Calculated properties

Crystal & Space group & Theory & Result \\
\hline
RaGdAuSe$_3$ (radium gadolinium gold selenide) & Cmcm, orthorhombic & r2SCAN+rVV10 & formation energy relative to the convex hull 0.0 meV atom⁻¹; atomization energy per atom 4.69 eV atom⁻¹; mass density 8.20 g/cm³; DFT+SOC formation energy -1.705 eV atom⁻¹ \\
fresnoite-type Na$_2$VO$_8$P$_2$ & - & r2SCAN+U & formation energy relative to the convex hull 48 meV atom⁻¹; mass density 2.87 g/cm³ \\